alpha-cristobalite SiO2 (101) surface carrying 4.9 × 10¹⁴ single silanols/cm², band of the O-H stretch of weakly hydrogen-bonded OH bonded to Si (the lower in wavenumber of 2 such; 3 modes per cell) at the reacting site before the step O-H* + Si(nPr)(OMe)3 → O-Si(nPr)(OMe)2* + MeOH, supercell cross-section 1.6 nm²; rev-vdW-DF2 (remark: such values missed their lab check in r2SCAN+rVV10); intensity-weighted harmonic frequency ΣI_iω_i/ΣI_i 3538 cm⁻¹